Calculated properties

formula; space group; method; result; experiment
Ga2Sr3N4; C2/c, no. 15; r²SCAN; "density 5.40 g/cm³; energy above competing phases 12 meV/atom; cohesive energy 4.14 eV/atom"; Ga2Sr3N4 (orthorhombic): density = 5.204 g/cm³ (calculated from X-ray cell)
SnCdMgLi; F-43m, no. 216; PBEsol; "density 5.34 g/cm³; states at Fermi level 0.25 per eV per atom"; -